First-principles data

* clean (110) face of InAs, reaction GaCl(g) → GaCl* (adsorption of a growth species), lateral cell area of 1.57 nm²: ωB97M-V//r2SCAN+rVV10 (remark: not checked against measurements) energy of adsorption (negative when energetically favourable) -1.15 eV
* single H₂S molecule on unsupported monolayer h-BN with a naphthalene-shaped ten-atom nanopore whose 8 edge atoms are singly H-passivated, the two faces of the relaxed defect are inequivalent, one labelled upper: rev-vdW-DF2 on r2SCAN+rVV10 geometries (remark: r2SCAN+rVV10 missed its lab check on the few such cases measured) physisorption adsorption energy at the upper-surface minimum, negative if favorable -0.255 eV
* hydrogen atom adsorbed on the (0001) surface of titanium, 1.9 H atoms per nm², energetically preferred site: r2SCAN+rVV10 on rescaled rev-vdW-DF2 geometries (remark: the same calculation in rev-vdW-DF2 missed its lab check on pure metals; magnetic, but relaxed without spin) E_ads(H) vs. ½ H₂(g) (exothermic if < 0) -1.26 eV
* S/WSi₂(112) (tetragonal, Si-terminated), 1.2 S atoms per nm², energetically preferred site: rev-vdW-DF2 (remark: this method missed its lab check on pure metals) energy change on adsorbing one sulfur atom from gaseous H₂S, leaving H₂ in the gas phase (negative if energy is released) -1.38 eV
* isolated N₂ molecule on an unsupported 1H-MoS₂ monolayer containing a vacancy of one Mo together with all six of its S neighbours: RPBE-D3(0) on r2SCAN+rVV10 geometries (remark: r2SCAN+rVV10 missed its lab check on the few such cases measured; the molecule can also react with the sheet) adsorption energy E_ads in the physisorbed state (negative when bound) -0.142 eV
* one HCl molecule on free-standing graphene with a 16-atom hole (four rings, fused as in pyrene) whose 10 rim atoms are replaced by O: rev-vdW-DF2 on r2SCAN+rVV10 geometries (remark: r2SCAN+rVV10 missed its lab check on the few such cases measured) adsorption energy E_ads in the physisorbed state (negative when bound) -0.163 eV
* clean (110) face of AlSb, reaction P2(g) → P2* (adsorption of a growth species), lateral cell area of 1.61 nm²: HSE06-D3(BJ)//r2SCAN+rVV10 (remark: not checked against measurements; includes a rearrangement of the surface) energy of adsorption (negative when energetically favourable) -1.70 eV
* chlorine atom adsorbed on the (111) surface of molybdenum, 1.9 Cl atoms per nm², energetically preferred site: RPBE on rescaled rev-vdW-DF2 geometries (remark: the same calculation in rev-vdW-DF2 missed its lab check on pure metals) E_ads (Cl, ref. HCl − ½ H₂ gas), negative if exothermic -1.68 eV
* bare GaAs (001) face with the α variant of the centered 4×4 reconstruction, reaction P2(g) → P2* (adsorption of a growth species), lateral cell area of 1.28 nm²: RPBE//r2SCAN+rVV10 (remark: not checked against measurements) energy of adsorption (negative when energetically favourable) -0.54 eV
* atomic S on the Pd(111) surface, 1.7 S atoms/nm², most stable site: BEEF-vdW on rescaled rev-vdW-DF2 geometries (remark: the same calculation in rev-vdW-DF2 missed its lab check on pure metals) energy change on adsorbing one sulfur atom from gaseous H₂S, leaving H₂ in the gas phase (negative if energy is released) -1.58 eV
* AlAs(110) (clean surface), reaction GaCl(g) → GaCl* (adsorption of a growth species), lateral cell size 1.36 nm²: rev-vdW-DF2//r2SCAN+rVV10 (remark: not checked against measurements) binding energy of the adsorbate (negative if bound) -1.55 eV
* atomic O on the Mo/Si-terminated tetragonal MoSi2(110) surface, 1.9 O atoms/nm², most stable site: r2SCAN+rVV10 on rescaled rev-vdW-DF2 geometries (remark: the same calculation in rev-vdW-DF2 missed its lab check on pure metals) energy change on adsorbing one oxygen atom from gaseous H₂O, leaving H₂ in the gas phase (negative if energy is released) -1.04 eV
* oxygen atom adsorbed on the (100) surface of iridium, 1.7 O atoms per nm², energetically preferred site: r2SCAN+rVV10 on rescaled rev-vdW-DF2 geometries (remark: the same calculation in rev-vdW-DF2 missed its lab check on pure metals; the real surface reconstructs, unlike this one) energy change on adsorbing one oxygen atom from gaseous H₂O, leaving H₂ in the gas phase (negative if energy is released) 0.43 eV
* atomic B adsorbed on ferromagnetic Ni(111), 2.1 B atoms per nm², energetically preferred site: BEEF-vdW on rescaled rev-vdW-DF2 geometries (remark: the same calculation in rev-vdW-DF2 missed its lab check on pure metals) boron adsorption energy ΔE_ads referenced to BH₃(g) − 3/2 H₂(g) (negative values are exothermic) -0.25 eV
* atomic F adsorbate on the Si-terminated PtSi (011) facet, cell convention b < a < c, F, 1.3 nm⁻², minimum-energy site: rev-vdW-DF2 (remark: this method missed its lab check on pure metals) E_ads (F, ref. HF − ½ H₂ gas), negative if exothermic -1.81 eV
* chemisorbed Cl on stepped Ru(101̄5), 1.0 Cl atoms per nm², energetically preferred site: r2SCAN+rVV10 on rescaled rev-vdW-DF2 geometries (remark: the same calculation in rev-vdW-DF2 missed its lab check on pure metals) E_ads (Cl, ref. HCl − ½ H₂ gas), negative if exothermic -2.16 eV